With r²SCAN, we obtain for PbSi<sub>4</sub>C<sub>5</sub> in R3m, rhombohedral a direction-averaged hole mass m<sub>h</sub> (harmonic mean) of 0.599 m₀.